Simulation summary

According to r2SCAN meta-GGA, the neutral point defect V_{N} (site 2 of 2) in monoclinic Zr₃ScY₂N₆ (C2/m, no. 12) (36-site supercell) has a mean outward relaxation of the nearest neighbours around the defect of 0.080 Å and a greatest distance moved by any host atom of 0.121 Å.

At the r2SCAN meta-GGA level, the neutral point defect V_{As} (site 2 of 3) in monoclinic La₄As₃Se (P2/c, no. 13) (32-site supercell) shows a mean outward relaxation of the nearest neighbours around the defect of 0.050 Å and a greatest distance moved by any host atom of 0.056 Å.